{"compound": "aqueous cleavage of the Si-N bond of Si(NH2)3-NH2 (a cluster model of silicon nitride) by HO2⁻ (keeping its O-O bond)", "system": "3 additional explicit H₂O, etchant at 1 mol L⁻¹, associative reaction path", "method": "ωB97M-V/C-PCM//B3LYP-D4", "remark": "this method missed its lab check", "Gibbs free energy change from the separated reactants to the product complex at 25 °C [kJ/mol]": -20.8}
{"compound": "aqueous cleavage of the Si-Si bond of Si(OH)-Si under the dimer of a nine-atom cage cut from Si(100) and capped with H (a cluster model of silicon) by F⁻", "system": "3 additional explicit H₂O, etchant at 1 mol L⁻¹, associative reaction path", "method": "PBE0-D3(BJ)/SMD//B3LYP-D4", "remark": "this method missed its lab check", "Gibbs free energy change from the separated reactants to the product complex at 25 °C [kJ/mol]": -36.3}
{"compound": "Si-N cleavage reaction in silicon nitride wet etching by aqueous OH⁻ (model cluster Si(OH)3-NHSiH3)", "system": "3 additional explicit H₂O, etchant at 1 mol L⁻¹, associative reaction path", "method": "DLPNO-CCSD(T)/CBS//B3LYP-D4 plus ωB97M-V/SMD solvation", "remark": "this method missed its lab check", "Gibbs free energy change from the separated reactants to the product complex at 25 °C [kJ/mol]": -35.2}
{"compound": "Zr–N bond breaking by HF2⁻(aq) in the Zr(OH)3-NH2 cluster model of an oxidized Zr nitride surface", "system": "3 additional explicit water molecules, 1 M etchant, pathway in which the metal first binds the incoming group", "method": "ωB97M-V/SMD//B3LYP-D4", "remark": "this method missed its lab check; includes the metal's uptake of water; the metal may hold too few waters", "Gibbs free energy change from the separated reactants to the product complex at 25 °C [kJ/mol]": -149.4}
{"compound": "In–P bond cleavage in InCl2(H2O)-PH2 (a cluster model of InP) by HBr in aqueous solution", "system": "3 extra explicit H2O, [preassociated etchant] = 1 M, via initial coordination of the entering group to the metal", "method": "ωB97M-V/SMD//B3LYP-D4", "remark": "this method missed its lab check; includes the metal's uptake of water; the metal may hold too few waters", "Gibbs free energy change from the separated reactants to the product complex at 25 °C [kJ/mol]": -34.3}
{"compound": "the aqueous oxidation of the Ge-Si bond of Ge(SiH3)2(OH)-SiH3 (a cluster model of SiGe) by H2O2", "system": "3 further explicit waters, etchant at 1 mol/L, multistep oxidation", "method": "r2SCAN-D4/SMD//B3LYP-D4", "remark": "this method missed its lab check", "Gibbs free energy change from the separated reactants to the product complex at 25 °C [kJ/mol]": -418.7}
{"compound": "the aqueous cleavage of the Ge-N bond of Ge(OH)3-NH2 (a cluster model of the oxidised surface of a nitride of Ge) by HF2⁻", "system": "3 further explicit waters, etchant at 1 mol/L, associative path", "method": "PBE0-D3(BJ)/SMD//B3LYP-D4", "remark": "this method missed its lab check", "Gibbs free energy change from the separated reactants to the product complex at 25 °C [kJ/mol]": -14.6}
{"compound": "aqueous-phase H3O⁺-promoted hydrolysis of the Si–O linkage in Si(OH)F2-OH", "system": "3 additional explicit H₂O, etchant at 1 mol L⁻¹, associative reaction path", "method": "LC-ωPBE-D3(BJ)/SMD//B3LYP-D4", "remark": "this method missed its lab check; probably too high, as the hydronium must stay beside the bond", "Gibbs free energy change from the separated reactants to the product complex at 25 °C [kJ/mol]": 32.3}
{"compound": "aqueous cleavage of the B-N bond of B(NH2)(OH)-NHB(NH2)2 (a cluster model of boron nitride) by OH⁻", "system": "3 additional explicit H₂O, etchant at 1 mol L⁻¹, associative reaction path", "method": "DLPNO-CCSD(T)/CBS//B3LYP-D4 plus ωB97M-V/SMD solvation", "remark": "this method missed its lab check", "Gibbs free energy change from the separated reactants to the product complex at 25 °C [kJ/mol]": -10.5}
{"compound": "cleavage by aqueous OH⁻ of the Si–N bond in the hydrogen-rich nitride or polysilazane cluster model SiH(NH2)2-NHSiH3", "system": "3 additional explicit H₂O, etchant at 1 mol L⁻¹, associative reaction path", "method": "DLPNO-CCSD(T)/CBS//B3LYP-D4 plus ωB97M-V/SMD solvation", "remark": "this method missed its lab check", "Gibbs free energy change from the separated reactants to the product complex at 25 °C [kJ/mol]": -25.9}
{"compound": "the aqueous cleavage of the Si-C bond of SiF3-CH3 (a cluster model of a low-k organosilicate) by acid hydrolysis with H3O⁺", "system": "1 further explicit water, etchant at 1 mol/L, associative path", "method": "r2SCAN-D4/SMD//B3LYP-D4", "remark": "this method missed its lab check; a structure keeps a stray imaginary mode; with so few waters the separated reactants lie too high, so the etchant seems too reactive", "Gibbs free energy change from the separated reactants to the product complex at 25 °C [kJ/mol]": -8.2}
{"compound": "aqueous scission of the germanium–oxygen bond in Ge(OH)F2-OGe(OH)3 (a molecular model for GeO2) by HF in the presence of H3O⁺", "system": "explicit solvation by 3 extra waters, 1 molar etchant in preassociated form, associative channel", "method": "ωB97M-V/SMD//B3LYP-D4", "remark": "this method missed its lab check", "Gibbs free energy change from the separated reactants to the product complex at 25 °C [kJ/mol]": 3.6}
{"compound": "breaking of the Si-Si bond by HF in aqueous solution (SiGe modeled as the cluster SiH2(OH)-Si(GeH3)3)", "system": "3 additional explicit H₂O, etchant at 1 mol L⁻¹, associative reaction path", "method": "r2SCAN-D4/SMD//B3LYP-D4", "remark": "this method missed its lab check", "Gibbs free energy change from the separated reactants to the product complex at 25 °C [kJ/mol]": -77.3}
{"compound": "aqueous cleavage of the Ga-O bond of Ga(OH)2(H2O)-OSn(OH)3 (a cluster model of an oxide of In, Ga, Zn or Sn, such as IGZO or ITO) by oxalic acid", "system": "3 additional explicit water molecules, 1 M etchant, pathway in which the metal first binds the incoming group", "method": "PBE0-D3(BJ)/SMD//B3LYP-D4", "remark": "this method missed its lab check; includes the metal's uptake of water; the metal may hold too few waters; forms with a further bridge, which can be much lower, were left out", "Gibbs free energy change from the separated reactants to the product complex at 25 °C [kJ/mol]": -89.2}
{"compound": "reaction SiH2(OH)-Si(OH)3 + H2O (Si-Si cleavage, aqueous, Si cluster model)", "system": "3 additional explicit water molecules, pure water, associative mechanism", "method": "DLPNO-CCSD(T)/CBS//B3LYP-D4 plus ωB97M-V/SMD solvation", "remark": "this method missed its lab check", "Gibbs free energy change from the separated reactants to the product complex at 25 °C [kJ/mol]": -108.0}
{"compound": "the aqueous cleavage of the Hf-N bond of Hf(OH)3-NH2 (a cluster model of the oxidised surface of a nitride of Hf) by HF2⁻", "system": "3 further explicit waters, etchant at 1 mol/L, a path on which the metal first binds the new group", "method": "r2SCAN-D4/SMD//B3LYP-D4", "remark": "this method missed its lab check; includes the metal's uptake of water; the metal may hold too few waters", "Gibbs free energy change from the separated reactants to the product complex at 25 °C [kJ/mol]": -179.0}
{"compound": "Ti–O bond cleavage in TiF3-OTi(OH)3 (a cluster model of TiO2) by H3PO4 in aqueous solution", "system": "3 additional explicit water molecules, 1 M etchant, pathway in which the metal first binds the incoming group", "method": "ωB97M-V/SMD//B3LYP-D4", "remark": "this method missed its lab check; includes the metal's uptake of water; the metal may hold too few waters; forms with a further bridge, which can be much lower, were left out", "Gibbs free energy change from the separated reactants to the product complex at 25 °C [kJ/mol]": 2.1}
{"compound": "H3PO4-induced splitting of the Si–N bond in a water-solvated silicon nitride cluster (Si(NH2)3-N(SiH3)2)", "system": "3 additional explicit H₂O, etchant at 1 mol L⁻¹, associative reaction path", "method": "ωB97M-V/SMD//B3LYP-D4", "remark": "this method missed its lab check", "Gibbs free energy change from the separated reactants to the product complex at 25 °C [kJ/mol]": -100.7}
{"compound": "aqueous oxidation of the Si-As bond of SiH2(OH)-AsH2 (a cluster model of arsenic-doped silicon) by peracetic acid", "system": "microsolvated by 3 additional H2O, c(etchant) = 1 mol/L, oxidation in multiple steps", "method": "PBE0-D3(BJ)/SMD//B3LYP-D4", "remark": "this method missed its lab check", "Gibbs free energy change from the separated reactants to the product complex at 25 °C [kJ/mol]": -360.8}
{"compound": "Ti–N bond breaking by HF2⁻(aq) in the Ti(OH)3-NH2 cluster model of an oxidized Ti nitride surface", "system": "3 additional explicit water molecules, 1 M etchant, pathway in which the metal first binds the incoming group", "method": "r2SCAN-D4/SMD//B3LYP-D4", "remark": "this method missed its lab check; includes the metal's uptake of water; the metal may hold too few waters", "Gibbs free energy change from the separated reactants to the product complex at 25 °C [kJ/mol]": -62.2}
{"compound": "aqueous cleavage of the Sn-O bond of Sn(OH)3-OSn(OH)2CH3 (a cluster model of a tin-oxo resist) by HF with H3O⁺", "system": "3 extra explicit H2O, [preassociated etchant] = 1 M, via initial coordination of the entering group to the metal", "method": "LC-ωPBE-D3(BJ)/SMD//B3LYP-D4", "remark": "this method missed its lab check; includes the metal's uptake of water; the metal may hold too few waters; forms with a further bridge, which can be much lower, were left out", "Gibbs free energy change from the separated reactants to the product complex at 25 °C [kJ/mol]": -75.2}
{"compound": "H3O⁺-promoted hydrolysis of the Si–N bond of the Si3N4 model cluster Si(OH)2F-NHSiH3 in water", "system": "3 additional explicit H₂O, etchant at 1 mol L⁻¹, associative reaction path", "method": "LC-ωPBE-D3(BJ)/SMD//B3LYP-D4", "remark": "this method missed its lab check", "Gibbs free energy change from the separated reactants to the product complex at 25 °C [kJ/mol]": -27.3}
{"compound": "the aqueous cleavage of the Si-Si bond of SiH(OH)2-SiH3 (a cluster model of silicon) by OH⁻", "system": "3 further explicit waters, etchant at 1 mol/L, associative path", "method": "ωB97M-V/C-PCM//B3LYP-D4", "remark": "this method missed its lab check", "Gibbs free energy change from the separated reactants to the product complex at 25 °C [kJ/mol]": -125.6}
{"compound": "the aqueous cleavage of the Si-O bond of Si(OSiH3)F2-OSiH3 (a cluster model of SiO2) by HF2⁻ with NH4⁺", "system": "3 further explicit waters, etchant at 1 mol/L, its parts already together, associative path", "method": "ωB97M-V/SMD//B3LYP-D4", "remark": "this method missed its lab check", "Gibbs free energy change from the separated reactants to the product complex at 25 °C [kJ/mol]": -6.6}